## monoclinic Cs4ON10 (#5)
r²SCAN+rVV10 results
ΔE_f: -0.35 eV per atom